Simulation summary

Compound & System & Method & Remark & Result \\
\hline
(101) surface of α-cristobalite SiO$_{2}$ with a single-silanol density of 4.9 nm⁻² & C atom (bonded to H, O and 2 C) of intact adsorbed AlMe2(OiPr), adsorption density 0.61 nm⁻² & r2SCAN+rVV10 & - & C–H bond length 1.10 Å; C–O bond length 1.45 Å; r(C-C) 1.52 Å; height relative to the topmost heavy atom of the surface before adsorption 2.4 Å \\
HfO$_{2}$ (amorphous, 6.7 surface OH per nm²) & C atom (bonded to 3 H and C; one of 3 alike) of intact adsorbed tBuCOOH, adsorption density 0.84 nm⁻² & r2SCAN+rVV10 & one small patch, and a learned potential made the glass; at best metastable, as a reacted form is lower & C–H bond length 1.09 Å; r(C-C) 1.54 Å; height relative to the topmost heavy atom of the surface before adsorption -0.3 Å \\
p(2×1)-O/Mo(110) (0.5 ML, threefold hollow) & C atom (bonded to H, 2 C and Ru; one of 5 alike) of intact adsorbed RuCpEt(CO)2, adsorption density 0.89 nm⁻² & r2SCAN+rVV10 & - & C–H bond length 1.08 Å; shortest C–C bond 1.42 Å; C-C bond length (max) 1.43 Å; C–Ru bond length 2.31 Å; height relative to the topmost heavy atom of the surface before adsorption 3.5 Å \\
Si(100)-(2×1) with the dangling bond of every dimer atom saturated by one Cl & C atom (in C2H6In; bonded to 3 H and In; one of 2 alike) of reacted InMe3 (split into C2H6ClIn (with Cl from the slab, with no bond to the surface) and CH3 (on Si)), adsorption density 0.85 nm⁻² & r2SCAN+rVV10 & other products may be lower & C–H bond length 1.09 Å; C–In bond length 2.14 Å; height relative to the topmost heavy atom of the surface before adsorption 3.3 Å \\
amorphous Al2O3 with 7.2 OH per nm² & C atom (bonded to 3 H and C; one of 3 alike) of intact adsorbed tBuNH2, coverage 0.90 per nm² & r2SCAN+rVV10 & one small patch, and a learned potential made the glass; the surface is metastable, as it has a lower form & C–H bond length 1.09 Å; r(C-C) 1.52 Å; height relative to the topmost heavy atom of the surface before adsorption 0.8 Å \\
bare Ru(0001) surface & C atom (bonded to H, 2 C and Hf; one of 5 alike) of intact adsorbed HfCp2Me2, adsorption density 0.99 nm⁻² & r2SCAN+rVV10 & at best metastable, as a reacted form is lower & C–H bond length 1.08 Å; r(C-C) 1.41 Å; C–Hf bond length 2.51 Å; height relative to the topmost heavy atom of the surface before adsorption 5.9 Å \\
bare Ir(111) surface & C atom (in C14H17Ru; bonded to H and 2 C, and to Ir of the surface; one of 2 alike) of reacted Ru(EtCp)2 (split into C14H17Ru (on Ir) and H (on Ir)), adsorption density 0.98 nm⁻² & r2SCAN+rVV10 & other products may be lower & C–H bond length 1.09 Å; shortest C–C bond 1.44 Å; C-C bond length (max) 1.48 Å; adsorbate–surface C–Ir bond length 2.12 Å; height relative to the topmost heavy atom of the surface before adsorption 2.1 Å \\
β-Si$_{3}$N$_{4}$(0001) (6.0 NH$_{2}$/nm², 6.0 NH/nm²) & C atom (in C4H11NSi; bonded to 3 H and C; one of 2 alike) of the adsorbed product of the step N-SiH2(NEt2)* + H → N-SiH2(NEtCHMe)* + H2 (earlier: SiH2(NEt2)2 binds at N-H and loses NEt2 as HNEt2), adsorption density 0.67 nm⁻² & r2SCAN+rVV10 & the product may have lower forms & C–H bond length 1.09 Å; r(C-C) 1.52 Å; height relative to the topmost heavy atom of the surface before adsorption 3.8 Å \\